Computed values

According to r²SCAN, Re in contact with GaAs (001) has an interfacial energy of 1.68 J/m^2.
According to r²SCAN, YCu2 on H-terminated diamond(111) has an interfacial energy of 0.14 J/m^2.
According to r²SCAN, NiB in contact with GaN (000-1) has an interfacial energy of 1.53 J/m^2.
According to r²SCAN, W in contact with Si (110) has an interfacial energy of 1.28 J/m^2.
According to r²SCAN, WGe2 in contact with ZnTe (110) has an interfacial energy of 1.29 J/m^2.
According to r²SCAN, TiB2 on InGaP2(001) has an interfacial energy of 1.70 J/m^2.
According to r²SCAN, VNi3 in contact with ZnTe (001) has an interfacial energy of 1.27 J/m^2.
According to r²SCAN, CoSi2 in contact with BeTe (001) has an interfacial energy of 1.61 J/m^2.
According to r²SCAN, PtSi in contact with Si (001), with interfacial Hf has an interfacial energy of 0.47 J/m^2.
At the r²SCAN level, CuGa2 on SiGe(110) shows an interfacial energy of 0.74 J/m^2.
At the r²SCAN level, Lu in contact with InAs (110) shows an interfacial energy of -3.87 J/m^2.
According to r²SCAN, Sc2Pt on CdSe(0001) has an interfacial energy of -1.39 J/m^2.
At the r²SCAN level, YCu2 in contact with CdS (000-1) shows an interfacial energy of -1.92 J/m^2.
According to r²SCAN, W5Si3 in contact with O-terminated diamond (110) has an interfacial energy of -2.55 J/m^2.
According to r²SCAN, LaSi2 in contact with GaAs (001) has an interfacial energy of 0.02 J/m^2.
According to r²SCAN, TaMoN in contact with InGaP2 (001) has an interfacial energy of 0.32 J/m^2.
At the r²SCAN level, Hf3Rh5 in contact with BeTe (001) shows an interfacial energy of 1.08 J/m^2.
According to r²SCAN, K in contact with CdS (000-1) has an interfacial energy of -1.93 J/m^2.
According to r²SCAN, PtGe2 in contact with InAs (110) has an interfacial energy of 0.66 J/m^2.
At the r²SCAN level, ZrC in contact with β-Ga2O3 (001) shows an interfacial energy of -2.64 J/m^2.
At the r²SCAN level, Ho in contact with 4H-SiC (0001) shows an interfacial energy of 0.26 J/m^2.
At the r²SCAN level, Sr in contact with ZnSe (110) shows an interfacial energy of -3.85 J/m^2.
At the r²SCAN level, Ta in contact with InGaP2 (001) shows an interfacial energy of 0.07 J/m^2.
According to r²SCAN, LaCu2 in contact with AlGaN2 (0001) has an interfacial energy of 0.52 J/m^2.